Calculated properties

[r²SCAN] Te2Se (C2), (100) surface, 18.0 Å film (remark: doubtful: it includes the strain energy of another functional's geometry): surface energy γ = 0.07 J/m²
[LDA] (101)-oriented tetragonal FeCu4Al5 surface (P4/mmm), 8.6 Å slab (remark: doubtful: it includes the strain energy of another functional's geometry): surface energy γ = 1.93 J/m²
[GGA-PBEsol] GaInAlN3 (C2/m), (100) surface, 22.5 Å film: surface energy γ = 2.17 J/m²
[GGA-PBE] (11-20)-oriented rhombohedral ZnPtAs2 surface (R3m), 6.0 Å slab (remark: doubtful: it includes the strain energy of another functional's geometry): surface energy γ = 0.35 J/m²
[PET-OMAD-S (machine-learned potential)] (001)-oriented monoclinic HgSb4 surface (P21/c), 14.3 Å slab: surface energy γ = 0.38 J/m²
[MACE-MPA-0 (machine-learned potential)] (110)-oriented tetragonal ordered In0.5Al0.5N surface (I-42d), 9.9 Å slab: surface energy γ = 1.69 J/m²
[GGA-PBEsol] (11-20)-oriented rhombohedral WSiC2 surface (R3m), 7.7 Å slab: surface energy γ = 2.19 J/m²
[GGA-PBEsol] (100)-oriented orthorhombic TiSi surface (Cmmm), 9.0 Å slab: surface energy γ = 1.80 J/m²
[GGA-PBE] AuBe (P213), (001) surface, 11.6 Å film (remark: doubtful: it includes the strain energy of another functional's geometry): surface energy γ = 1.31 J/m²
[r²SCAN] (100)-oriented monoclinic Fe4Co surface (C2/m), 6.9 Å slab (remark: doubtful: it includes the strain energy of another functional's geometry): surface energy γ = 3.42 J/m²
[GGA-PBEsol] (110)-oriented Heusler Co2MnGa surface (Fm-3m), 8.0 Å slab: surface energy γ = 2.47 J/m²
[GGA-PBE] (100)-oriented orthorhombic ordered Al0.5Ga0.5N surface (Pca21), 11.0 Å slab: surface energy γ = 1.84 J/m²
[r²SCAN] (001)-oriented B20 RhGe surface (P213), 4.8 Å slab: surface energy γ = 1.18 J/m²
[GGA-PBE] (100)-oriented orthorhombic HfZrN surface (Pmn21), 4.9 Å slab (remark: doubtful: it includes the strain energy of another functional's geometry): surface energy γ = 2.25 J/m²
[GGA-PBEsol] WMoSi4 (C2/m), (100) surface, 3.9 Å film (remark: doubtful: it includes the strain energy of another functional's geometry): surface energy γ = 2.67 J/m²
[GGA-PBE] (010)-oriented orthorhombic AgAlO2 surface (Pna21), 6.9 Å slab (remark: doubtful: it includes the strain energy of another functional's geometry): surface energy γ = 1.28 J/m²
[GGA-PBEsol] Ni3S2 (R32), (0001) surface, 7.0 Å film: surface energy γ = 1.54 J/m²
[GGA-PBEsol] (100)-oriented beta-InGaO3 surface, 12.7 Å slab: surface energy γ = 0.50 J/m²
[optB86b-vdW] (11-20)-oriented theta-TaN surface, 5.9 Å slab (remark: doubtful: it includes the strain energy of another functional's geometry): surface energy γ = 3.53 J/m²
[PET-OMat-S (machine-learned potential)] (010)-oriented orthorhombic Zr2CSi surface (Pmc21), 10.1 Å slab: surface energy γ = 1.90 J/m²
[GGA-PBE] MgO (F-43m), (110) surface, 11.4 Å film: surface energy γ = 1.32 J/m²; vs measured: MgO (Fm-3m): mean surface energy = 1 J/m² (298 K, in vacuum)
[GGA-PBEsol] (100)-oriented tetragonal Hg3SeTe2 surface (I-4m2), 9.0 Å slab: surface energy γ = 0.17 J/m²
[MACE-MPA-0 (machine-learned potential)] ScAuGe (P63mc), (11-20) surface, 8.6 Å film: surface energy γ = 1.16 J/m²
[r²SCAN] (010)-oriented orthorhombic Ga surface (Cmce), 3.9 Å slab (remark: doubtful: it includes the strain energy of another functional's geometry): surface energy γ = 0.72 J/m²; vs measured: Ga (Cmce): mean surface energy = 0.77 J/m² (293 K)